Computed values

| Compound | Space group | Functional | Remark | Volume per atom [Å³/atom] |
|---|---|---|---|---|
| Ti4Co3Pd | C2/m | r²SCAN | doubtful | 14.1 |
| TiRuIrAl | F-43m | MACE-MPA-0 (machine-learned potential) | - | 14.2 |
| PrTlTe2 | R-3m | r²SCAN | - | 37.1 |
| Y3PTe2 | P-3m1 | r2SCAN+SOC | - | 27.1 |